First-principles data

Formula & Space group & Case & Functional & Remark & Broadened density of states at the Fermi level (E$_{F}$ in the band gap) [states/(eV atom)] \\
\hline
Ti & P63/mmc & free-standing 0.58 nm diameter [0001] nanowire, 7 atoms per repeat & r2SCAN & partly reconstructed from the ideal cut; a lower magnetic state may have been missed; magnetic here, unlike the bulk, perhaps spuriously & 0.110 \\